Calculated properties

Lu8O8H7F in R3m was studied in GGA-PBEsol, where its electron band mass equals 0.84 mₑ.
Within rev-vdW-DF2+SOC, Sc2VRh5B2 in P4/mbm is found to have a DOS within ~0.4 eV of E_F of 0.589 states/eV per atom, a largest atomic spin magnetic moment of 0.954 μB and a magnitude of the largest atomic orbital magnetic moment of 0.033 μB.